Computed values

According to HSE06, orthorhombic Sn$_3$HfSe$_8$ (#65) (1.5 GPa) has a theoretical band gap E$_g$ of 0.00 eV.